Task: estimate the DFT-r2SCAN result for Ti2MnFe (P4/mmm) (remark: doubtful).
Answer: C12 -9.94 GPa, C13 -17.32 GPa, C33 91.91 GPa, C44 65.60 GPa, maximum atom-resolved spin moment 1.744 μB and Voigt-Reuss-Hill Poisson ratio ν_VRH -0.071